Simulation summary

According to the study of adsorption in HSE06+D4 (starting from r2SCAN's structures), a (0 1 0)-oriented surface of Ba2 P2 Zn1 (Ibam, #72) has an adsorption energy of CO by HSE06+D4 of -0.63 eV.

At the DD-r2SCANH with spin-orbit coupling level, As2 K2 Si1 (Ibam, #72) shows a computed band gap of 2.22 eV.

At the r2SCAN level, As1 Ba2 Cd1 Na1 S3 Sr1 (R3m, #160) shows a formation energy of -1.76 eV/atom.

According to r2SCAN, the (100) surface of Sr3Al2Si3O12 (Ia-3d) (remark: may be polar) has a surface energy of 1.45 J/m2.

According to r2SCAN, CaSn2As2 (R-3m) has a density of 5.37 g/cm³, an energy above competing phases of -46 meV/atom, a cohesive energy of 3.46 eV/atom and a states at Fermi level of 0.05 per eV per atom.

According to r2SCAN, C2 Na1 Zr6 (P-3m1, #164) (remark: the magnetic order is undecided) has a magnetic moment of 0.05 μB/atom.

According to revTPSS, Pb2 Pt9 Ta1 (P-3m1, #164) has a volume of 16.4 Å³/atom.

At the r2SCAN+rVV10 level, Bi2 Rb1 (P6₃/mmc, #194) shows a formation energy of -0.35 eV/atom.

According to r2SCAN, Na2Mo3Se4 (P-1) has a volume of 20.8 Å³/atom.

At the ab initio molecular dynamics (r2SCAN, at a learned potential's melting point) level, Bi1 Sr2 (I4/mmm, #139) (temperature: melting, phases: both) shows a volume of the crystal at the calculated melting point, by ab initio dynamics of 42.07 Å³ per atom.

According to HSE06, Al1 Cu2 Ga1 O4 (Pc, #7) has a volume of 11.5 Å³/atom.

At the r2SCAN level, O6 P2 Pt1 (C2/c, #15) shows a density of 4.69 g/cm³, an energy above competing phases of 75 meV/atom and a cohesive energy of 5.02 eV/atom.

At the r2SCAN level, KSiAsTe (P21/c) shows a volume of 32.9 Å³/atom.

According to r2SCAN+U, In11 Mn1 O48 W12 (Cmmm, #65) (remark: the magnetic order is undecided) has a magnetic moment of 0.22 μB/atom.

At the HSE06 level, As1 Ca1 Ge16 Mg15 N31 (P1, #1) shows a computed band gap of 3.39 eV.

According to r2SCAN+rVV10, Be1 F4 Sn1 (Pnma, #62) has a magnetic moment of 0.00 μB/atom.